Q: What does r²SCAN give for LaWN3 (R3m, No. 160)?
A: The magnetization M is 0.00 Bohr magnetons per atom.

Q: What does r²SCAN give for NiO(OH) (Pmn21)?
A: The magnetization M is 0.25 Bohr magnetons per atom.

Task: estimate the HSE06+D3 result for LuBi3O4Se2 (P4mm, No. 99).
Answer: magnetization M 0.00 Bohr magnetons per atom

Task: estimate the r2SCAN+rVV10 result for Cs3TaTe5 (P63/m).
Answer: magnetization M 0.00 Bohr magnetons per atom

Q: What does HSE give for RbBiF6 (R-3, No. 148)?
A: The magnetization M is 0.00 Bohr magnetons per atom.

Task: estimate the r²SCAN result for Rb3SeBr (R-3m, No. 166).
Answer: magnetization M 0.00 Bohr magnetons per atom

Q: What does r2SCAN+U give for cobalt blue (CoAl2O4)?
A: The magnetization M is 0.00 Bohr magnetons per atom.

Task: estimate the GGA-PBE result for WC (Fm-3m, No. 225).
Answer: magnetization M 0.00 Bohr magnetons per atom

Task: estimate the r²SCAN result for BaCu2O2F2 (I4_1, No. 80).
Answer: magnetization M 0.00 Bohr magnetons per atom

Task: estimate the r²SCAN result for Eu(OH)Br2 (Pmmn, No. 59) (remark: the magnetic order is undecided).
Answer: magnetization M 1.20 Bohr magnetons per atom

Task: estimate the GGA-PBE result for Be3Ti7N9 (R3m, No. 160).
Answer: magnetization M 0.00 Bohr magnetons per atom

Q: What does r2SCANh give for BaTi(AsO4)2 (C2/m, No. 12)?
A: The magnetization M is 0.00 Bohr magnetons per atom.

Q: What does r²SCAN give for Na4CuO4 (P-1)?
A: The magnetization M is 0.00 Bohr magnetons per atom.

Task: estimate the HSE06+D3 result for BiSeI (Pnma).
Answer: magnetization M 0.00 Bohr magnetons per atom

Task: estimate the r2SCAN+rVV10 result for marcasite-type RuTe2.
Answer: magnetization M 0.00 Bohr magnetons per atom

Q: What does r2SCAN+rVV10 give for KTlCl2 (P4/mmm, No. 123)?
A: The magnetization M is 0.00 Bohr magnetons per atom.

Q: What does r2SCAN+rVV10 give for BiGeTaO6 (P-1)?
A: The magnetization M is 0.00 Bohr magnetons per atom.

Task: estimate the GGA-PBE result for Ta4NbSi2B (Ima2).
Answer: magnetization M 0.00 Bohr magnetons per atom

Q: What does r2SCAN+rVV10 give for P4N4Cl8 (I-4, No. 82)?
A: The magnetization M is 0.00 Bohr magnetons per atom.

Q: What does r²SCAN give for NaEuYF6 (P3, No. 143) (remark: the magnetic order is undecided)?
A: The magnetization M is 0.78 Bohr magnetons per atom.

Task: estimate the GGA-PBE result for HfO2 (Pbcn).
Answer: magnetization M 0.00 Bohr magnetons per atom

Task: estimate the r2SCAN+rVV10 result for RbMn3AlO8 (R-3m, No. 166) (remark: the magnetic order is undecided).
Answer: magnetization M 0.69 Bohr magnetons per atom

Q: What does r2SCAN+U give for Mn2Tc3O8 (C2/m) (remark: the magnetic order is undecided)?
A: The magnetization M is 0.00 Bohr magnetons per atom.

Task: estimate the r2SCAN+rVV10 result for NaBeAs (P-6m2).
Answer: magnetization M 0.00 Bohr magnetons per atom

Q: What does GGA-PBE give for Li2AgSn (Fm-3m, No. 225)?
A: The magnetization M is 0.00 Bohr magnetons per atom.

Q: What does r²SCAN give for KNbO3 (R-3, No. 148)?
A: The magnetization M is 0.00 Bohr magnetons per atom.

In the lab, EuO (Fm-3m) shows a saturation moment per atom of 3.4 μB (ground state).
Q: What does r²SCAN give for EuO (Fm-3m, No. 225)?
A: The magnetization M is 3.49 Bohr magnetons per atom.

Q: What does GGA-PBE give for Li7Sb2 (P-3m1, No. 164)?
A: The magnetization M is 0.00 Bohr magnetons per atom.

Task: estimate the r²SCAN result for Ni3Sb2S2 (I2_13, No. 199).
Answer: magnetization M 0.00 Bohr magnetons per atom

Task: estimate the r²SCAN result for Y4Rh7Ge6 (I4/mmm).
Answer: magnetization M 0.00 Bohr magnetons per atom

Q: What does r2SCAN+rVV10 give for VNCl (Pmmn, No. 59) (remark: the magnetic order is undecided)?
A: The magnetization M is 0.32 Bohr magnetons per atom.

Task: estimate the r²SCAN result for BiHgScS4 (C2/m, No. 12).
Answer: magnetization M 0.00 Bohr magnetons per atom